Calculated properties

r2SCAN meta-GGA gives TaRu2RhAl2 (P4mm) a cell parameter a of 3.024 Å and a length of lattice vector c of 18.56 Å.
r²SCAN+D3(BJ)-ATM predicts that a sheet of In3SeF7 (remark: doubtful) has an ionization energy of 7.85 eV.